Simulation summary

cubic SrRuO3 (Pm-3m) by DFT-HSE06 → largest spin moment on one atom 1.257 μB; vs measured: SrRuO3 (perovskite, Pnma): ordered moment = 1.4 μB (for Ru, neutron diffraction)
YTl3 (Pm-3m), on the lattice of YIn3 by DFT-PBE (remark: doubtful) → mean Fermi velocity 7.730 10⁵ m/s
Cd2BeS2Se (P3m1) by PET-OMat-S (machine-learned potential) → bulk modulus 55 GPa
ZrSSe (P3m1) by PBE+D3(BJ) → formation energy -1.50 eV per atom